First-principles data

crystal & space group & case & functional & remark & result \\
\hline
MgCr2Te4 & I41/amd & Co substitutional on Cr (CoCr), 1 in 8 & vdW-DF2 & doubtful: it includes the strain energy of another functional's geometry & energy of substitution 0.90 eV \\
Ta2Fe7NiRh2 & Cmm2 & close pair & HSE06 & - & density of states N(E) averaged over approximately EF ± 0.4 eV 0.535 states/eV per atom; spin polarization P close to the Fermi level -34.37 %; net spin magnetization integrated over the cell 39.59 μ_B; maximum spin magnetic moment on a single atom 3.040 μ_B \\
Rb2LiLuCl6 & Fm-3m & Se substituting for Cl, 8.33% Se & HSE06 & doubtful & calculated largest eigenvalue gap in the neighborhood of the Fermi level 3.363 eV; calculated energy gap between occupied and unoccupied states 1.208 eV \\
BaLaPt8B2 & P6/mmm & - & PBEsol & - & density of states N(E) averaged over approximately EF ± 0.4 eV 0.434 states/eV per atom \\
MgV2Se4 & C2/m & - & PBEsol & - & formation energy per atom -0.87 eV per atom \\
Zr3Ti2TaN6(010) & C2/m & 14.0 Å film & PBEsol & - & E_surf 2.68 J/m² \\
La2Cu2O5 & Pbam & (100) surface, 5.4 Å film & r2SCAN+SOC & - & calculated E_gap 0.00 eV \\
CaNbIr2Al(100) & I-4m2 & 6.2 Å film & SevenNet-0 (machine-learned potential) & - & E_surf 1.37 J/m² \\
Fe5Co6Si(001) & Immm & 17.7 Å film & r2SCAN & - & magnetic moment 2.07 Bohr magnetons per atom \\
La2MoO6 & I41/acd & Na substitutional on Mo (NaMo), 1 in 4 & WC & - & net spin magnetization integrated over the cell 5 μ_B; maximum spin magnetic moment on a single atom 0.879 μ_B \\
CaMg5Zn2 & Immm & - & r2SCAN & - & density of states N(E) averaged over approximately EF ± 0.4 eV 0.376 states/eV per atom \\
MgAu2Bi(110) & P4/mmm & 12.1 Å film & r2SCAN & - & work function 4.18 eV \\